Calculations on Zr2TeSe (space group #26) with GGA-PBEsol yield a density ρ of 7.352 g/cm3, a mean nearest-neighbour distance of 2.759 Å, a lattice parameter along the a axis of 3.629 Å, a cell length b of 6.762 Å, a unit cell dimension c of 7.161 Å and an average distance from Te to its 6 nearest neighbors of 2.864 Å. With r2SCAN+D3(BJ), we obtain for CaAg2Ga (space group R-3m) an enthalpy of formation of -0.24 eV/atom. With HSE, we obtain for Sr2Ir2GaSi (space group #99) a density of states within about 0.4 eV of the Fermi energy of 0.391 states/eV per atom. With r²SCAN, we obtain for BaCuPS4(100) surface (space group #82) (13.5 Å slab) a γ_surf of 0.15 J m⁻². Calculations on Se replacing vanadium (4-fold site) in β-V2O5 (1 of 8 replaced) with MGGAC yield a net magnetic moment of the simulation cell (spin only) of 0.991 μ_B and a highest spin moment of any atom of 0.229 μ_B. Calculations on Au replacing Zn in Sc3ZnAl3Si2 (space group #189) (doped with 25% gold) with r²SCAN yield a lattice parameter along the a axis of 6.714 Å, a unit cell dimension c of 3.970 Å, an average distance from the dopant site to its 9 nearest neighbors of 2.671 Å and a relative change in volume per atom of 0.592 %. With PBEsol+DMFT, we obtain for a (110) thin film of Co4Ni (thickness ≈ 8 Å, indexed as {210} in the underlying cubic cell, Cu substituted for the outermost Co) a largest paramagnetic-state d-shell local moment at long times of 1.327 μ_B, a max. instantaneous d moment of 1.750 μ_B and a QP mass enhancement of 2.799. Calculations on AlTaS4 (space group P2/m) with LDA yield a theoretical band gap of 0.00 eV. Calculations on Pb replacing Sb (next to 3 Cd and 1 Sb) in Cd3Tl2Sb3 (space group #2) (1 of 12 replaced) with SCAN+rVV10 (remark: doubtful: it includes the strain energy of another functional's geometry) yield a ΔE_sub of 0.48 eV. Calculations on Ni replacing Au in YPtAuIn (space group #216) (1 of 8 replaced) with PET-OMat-S (machine-learned potential) yield a ΔE_sub of 0.69 eV. With r²SCAN, we obtain for P replacing O (site 3 of 3) in Sr3MoO6 (space group #14) (1 of 24 replaced) a net magnetic moment of the simulation cell (spin only) of 1 μ_B and a highest spin moment of any atom of 0.531 μ_B. Calculations on Eu2H3Br(11-20) surface (space group #164) (4.0 Å slab) with r²SCAN yield a theoretical band gap of 0.44 eV. Calculations on the (010) surface of Sr2HfPbO6 (space group P21/c) (8.8 Å film) with HISS yield a theoretical minimum direct band gap of 3.958 eV. With HSE, we obtain for the (110) surface of Ru2Ir3Zn (space group P4/mmm) (7.6 Å film) a vacuum work function of 5.22 eV. Calculations on BaPtTeO6 (space group #149) with GGA-PBEsol yield a lowest Γ-point phonon frequency excluding acoustic modes (imaginary reported as negative) of 90.00 1/cm. Calculations on B replacing Si (site 2 of 5) in Sn2Si5 (space group #12) (1 of 30 replaced) with r2SCAN+rVV10 yield a ΔE_sub of 1.27 eV. Calculations on Nb2Pt9Au (space group #123) with r²SCAN yield a lattice parameter along the a axis of 3.984 Å and a unit cell dimension c of 11.89 Å. Calculations on Ir5Rh4(010) surface (space group #71) (8.1 Å slab) with HISS yield a vacuum work function of 4.48 eV. With HSE, we obtain for a neutral vacant Mo site (next to 1 Co, 10 Mo and 3 Ti) in TiMo6Co (space group #12) (24-atom supercell, referenced to the pure elements) (remark: doubtful: it includes the strain energy of another functional's geometry) a formation energy of 3.85 eV. With mTASK, we obtain for Cu replacing Ni in RhNiP (space group #129) (1 of 8 replaced) (remark: doubtful) a density of states within about 0.4 eV of the Fermi energy of 0.206 states/eV per atom. Calculations on Ba2Ag2Cu2Se3S (space group #8) with HSE (remark: doubtful: the cell and its end members may not have kept one structure) yield an enthalpy of mixing ΔH_mix from the Cmme end members BaAgCuSe2 and BaAgCuS2 of 2.146 meV per atom. Calculations on Ti6GeSi2(10-10) surface (space group #189) (5.9 Å slab) with GGA-PBEsol yield a density of states within about 0.2 eV of the Fermi energy of 1.615 states/eV per atom. With GGA-PBEsol, we obtain for Ta substituting for Mn (site 1 of 2) in ZnMnSiO5 (space group P-1) (1 in 4) (remark: not the ground state) a ΔE_sub of -3.97 eV. With HSE, we obtain for Zn5SSe2Te2(010) surface (space group #8) (8.2 Å slab) a VBM depth below vacuum of 6.08 eV.